Calculated properties

When an adsorbed Pt monomer on compressively strained Cu(110) (3%, biaxial) is calculated with transition-state theory on RPBE with r2SCAN+rVV10's prefactor (remark: not checked against measurements; the adatom is metastable, as it's lower once it enters or rearranges the surface), the adatom hop rate per path along the second-easiest diffusion direction at 25 °C is 6.3e-17 s⁻¹, the adatom hop rate per path along the second-easiest diffusion direction at 100 °C is 3.5e-11 s⁻¹, the adatom hop rate per path along the second-easiest diffusion direction at 250 °C is 0.00013 s⁻¹ and the adatom hop rate per path along the second-easiest diffusion direction at 400 °C is 0.54 s⁻¹.

When an individual Cl atom on the (211) surface of Mo is calculated with transition-state theory on RPBE with r2SCAN+rVV10's prefactor (remark: the same calculation in r2SCAN+rVV10 missed its lab check on barriers), the adatom hop rate per path along the second-easiest diffusion direction at 25 °C is 1.4 s⁻¹, the adatom hop rate per path along the second-easiest diffusion direction at 100 °C is 470 s⁻¹, the adatom hop rate per path along the second-easiest diffusion direction at 250 °C is 370000 s⁻¹ and the adatom hop rate per path along the second-easiest diffusion direction at 400 °C is 1.5e+07 s⁻¹.

We ran transition-state theory on PBEsol with r2SCAN+rVV10's prefactor on an individual S atom on the (100) surface of W (remark: the same calculation in r2SCAN+rVV10 missed its lab check on barriers) and found that its adatom hop rate per path along the second-easiest diffusion direction at 25 °C is 0.0024 s⁻¹, its adatom hop rate per path along the second-easiest diffusion direction at 100 °C is 2.9 s⁻¹, its adatom hop rate per path along the second-easiest diffusion direction at 250 °C is 9500 s⁻¹ and its adatom hop rate per path along the second-easiest diffusion direction at 400 °C is 850000 s⁻¹.

We ran transition-state theory on rev-vdW-DF2 with r2SCAN+rVV10's prefactor on a single Mn adatom on clean NiAl(110) (remark: the same calculation in r2SCAN+rVV10 missed its lab check on barriers) and found that its adatom hop rate per path along the second-easiest diffusion direction at 25 °C is 3800 s⁻¹, its adatom hop rate per path along the second-easiest diffusion direction at 100 °C is 230000 s⁻¹, its adatom hop rate per path along the second-easiest diffusion direction at 250 °C is 2.4e+07 s⁻¹ and its adatom hop rate per path along the second-easiest diffusion direction at 400 °C is 3.2e+08 s⁻¹.

We ran transition-state theory on PBEsol with r2SCAN+rVV10's prefactor on a single O adatom on clean InAs(110) (remark: the same calculation in r2SCAN+rVV10 missed its lab check on barriers; the saddle lies beneath the surface) and found that its adatom hop rate per path along the second-easiest diffusion direction at 25 °C is 3.6e-14 s⁻¹, its adatom hop rate per path along the second-easiest diffusion direction at 100 °C is 7e-09 s⁻¹, its adatom hop rate per path along the second-easiest diffusion direction at 250 °C is 0.0076 s⁻¹ and its adatom hop rate per path along the second-easiest diffusion direction at 400 °C is 17 s⁻¹.

When a single Nb adatom on clean AlN(10-10) is calculated with transition-state theory on r2SCAN+rVV10 (remark: this method missed its lab check on barriers; assumes that the spin changes freely along the path; functionals disagree on its spin), the adatom hop rate per path along the second-easiest diffusion direction at 25 °C is 1.4e-24 s⁻¹, the adatom hop rate per path along the second-easiest diffusion direction at 100 °C is 3.9e-17 s⁻¹, the adatom hop rate per path along the second-easiest diffusion direction at 250 °C is 1.2e-08 s⁻¹ and the adatom hop rate per path along the second-easiest diffusion direction at 400 °C is 0.00062 s⁻¹.

We ran transition-state theory on RPBE with PBEsol's prefactor on a single Zr adatom on Rh(110) (remark: the same calculation in r2SCAN+rVV10 missed its lab check on barriers; the adatom is metastable, as it's lower once it enters or rearranges the surface) and found that its adatom hop rate per path along the second-easiest diffusion direction at 25 °C is 9.2e-12 s⁻¹, its adatom hop rate per path along the second-easiest diffusion direction at 100 °C is 4.2e-07 s⁻¹, its adatom hop rate per path along the second-easiest diffusion direction at 250 °C is 0.084 s⁻¹ and its adatom hop rate per path along the second-easiest diffusion direction at 400 °C is 73 s⁻¹.

When an individual Os atom on the (10-10) surface of Ru is calculated with transition-state theory on PBEsol (remark: the same calculation in r2SCAN+rVV10 missed its lab check on barriers; functionals disagree on its spin), the adatom hop rate per path along the second-easiest diffusion direction at 25 °C is 1.3e-11 s⁻¹, the adatom hop rate per path along the second-easiest diffusion direction at 100 °C is 5.6e-07 s⁻¹, the adatom hop rate per path along the second-easiest diffusion direction at 250 °C is 0.11 s⁻¹ and the adatom hop rate per path along the second-easiest diffusion direction at 400 °C is 90 s⁻¹.

We ran transition-state theory on PBEsol on an individual Mn atom on the (110) surface of Ir (remark: the same calculation in r2SCAN+rVV10 missed its lab check on barriers) and found that its adatom hop rate per path along the second-easiest diffusion direction at 25 °C is 1.9e-11 s⁻¹, its adatom hop rate per path along the second-easiest diffusion direction at 100 °C is 8.9e-07 s⁻¹, its adatom hop rate per path along the second-easiest diffusion direction at 250 °C is 0.19 s⁻¹ and its adatom hop rate per path along the second-easiest diffusion direction at 400 °C is 170 s⁻¹.